Calculated properties

compound, space group, theory, result
TaAuCu, #187, SG4, density of states N(E) averaged over approximately EF ± 0.2 eV 0.319 states/eV per atom; average Fermi velocity 6.095 10⁵ m/s; orientationally averaged unscreened plasma frequency 4.889 eV; basal-plane Drude plasma energy ħω_p 3.052 eV; Drude ħω_p (c-axis component) 7.285 eV; ρ0λ averaged over transport directions 14.54 10⁻¹⁶ Ω m²
PbGe2, P-3m1, r²SCAN+SOC, density of states N(E) averaged over approximately EF ± 0.2 eV 0.125 states/eV per atom